Calculated properties

Crystal; Space group; Method; Energy of mixing from Pb2SnS3 and Cd2SnS3 in the P21/m structure [meV/atom]
CdPbSnS3; Pm; DFT (PBE); 19.78